Simulation summary

[r²SCAN] Zr2MoN3 (space group C2/m), (100) surface, 5.7 Å film: workfunction = 3.2 eV
[r²SCAN] Ga₃NiMg₂, (010)-oriented film, ca. 8 Å thick, in the ordered crystal's own setting, outermost Mg sites occupied by In (remark: doubtful): workfunction = 4.2 eV
[r²SCAN] Fe₅Mn₂ (space group P1̄), (100) facet, film thickness 8.7 Å: workfunction = 4.1 eV
[HISS] Rh3Cu7 (space group C2/m), (110) surface, 14.1 Å film: workfunction = 4.6 eV